Computed values

- tetragonal RhTa (P4/nmm, #129), (001) slab, 11.9 Å film: PBEsol+SOC vacuum work function 3.71 eV